| Formula | Symmetry | Method | Refractive index n at 589 nm with electron-hole interaction |
|---|---|---|---|
| GaCaH₅ | F4̄3m, cubic | HSE06+BSE | 2.645 |